PBE run on Cs8S3 [Pm-3m, No. 221] finished: formation energy = -0.78 eV per atom